Calculations on an added N atom (bonded to 1 H at 1.02 Å, 1 Ga at 1.88 Å, 1 Zn at 1.96 Å and 1 Al at 2.01 Å; 0.5 Å into the amorphous InGa3Zn2O8 from the interface) at N on O's site with added H (charge 0; 1.0 Å into the amorphous InGa3Zn2O8 from the interface) in a stack of a-Al2O3-coated a-InGa3Zn2O8 with DFT-HSE06 (remark: one small model of the interface) yield a nitrogen partial atomic charge (IAO scheme, ground state) of -1.10 e.
Calculations on an N atom (bonded to 1 Ge at 1.90 Å and 3 Ga at 1.98 to 2.00 Å; bonded to the added Ge; 1.5 Å into the GaN from the interface at the Ga face (0001) of GaN) at a Ga dangling bond (backed by three N) with Ge in place of the Ga (charge +1; spin moment 1 μB; 0.9 Å into the GaN from the interface at the Ga face (0001) of GaN) in a stack of Al2SiO5-on-GaN heterostructure with (0001) substrate orientation with DFT-HSE06 (remark: one small model of the interface) yield a nitrogen partial atomic charge (IAO scheme, ground state) of -0.84 e.
Calculations on an added N atom (bonded to 1 H at 1.02 Å and 2 Si at 1.69 to 1.74 Å; 0.2 Å into the amorphous Si4O5N2 from the interface) at an O vacancy with added NH (charge 0; 0.2 Å into the amorphous Si4O5N2 from the interface) in a stack of Si(001) with an overlayer of Si4O5N2 with DFT-HSE06 (remark: one small model of the interface) yield a nitrogen partial atomic charge (IAO scheme, ground state) of -1.03 e.
Calculations on an N atom (bonded to 3 Si at 1.72 to 1.84 Å; 5.0 Å from the defect's centre; 2.9 Å into the amorphous Si3N4 from the other interface) at an N vacancy (charge +1; 4.2 Å into the amorphous Si3N4 from the interface) in a stack of Si(111) with an overlayer of Si3N4 with DFT-HSE06 (remark: one small model of the interface; atoms move off their sites) yield a nitrogen partial atomic charge (IAO scheme, ground state) of -1.07 e.
With DFT-HSE06, we obtain for an N atom (bonded to 1 N at 1.52 Å, 2 Si at 1.90 to 1.92 Å and 1 Ga at 2.13 Å; 0.0 Å from the defect's centre; 1.4 Å into the amorphous Si3N4 from the interface at the metal face (0001) of Al0.25Ga0.75N) at an N dangling bond (backed by two Si and one Ga) (charge +1; 1.4 Å into the amorphous Si3N4 from the interface at the metal face (0001) of Al0.25Ga0.75N) in a stack of Si3N4 on the polar faces of Al0.25Ga0.75N (remark: one small model of the interface) a nitrogen partial atomic charge (IAO scheme, ground state) of -0.63 e.
Calculations on an N atom (bonded to 2 Si at 1.63 to 1.65 Å with an angle of 118°; 2.8 Å from the defect's centre; 3.5 Å into the amorphous Si3N4 from the interface at the Ga face (0001) of GaN) at an N vacancy (charge 0; spin moment 1 μB; 5.1 Å into the amorphous Si3N4 from the interface at the Ga face (0001) of GaN) in a stack of Si3N4/GaN stack with interfaces on the polar GaN faces with DFT-HSE06 (remark: one small model of the interface; includes a wider rearrangement of the stack; atoms move off their sites; a lower structure may be missing) yield a nitrogen partial atomic charge (IAO scheme, ground state) of -1.17 e.